Calculated properties

monoclinic ordered YScAl₀.₅In₀.₅N₃ in Cm, monoclinic by r2SCAN+rVV10 (remark: doubtful: it includes the strain energy of another functional's geometry) => enthalpy of mixing ΔH_mix from the C2/m end members Y₂Sc₃InN₆ and Y₂Al₃InN₆ 42.81 meV per atom